Calculated properties

Formula, Space group, Theory, Result
AuCa2Pd3Sn4, P-4m2, r2SCAN, heat of formation -0.65 eV/atom
NbTa, Fd-3m, r2SCAN, partial DOS of Ta 5d states at E_F per eV and Ta atom 1.13; partial DOS of Nb 4d states at E_F per eV and Nb atom 1.11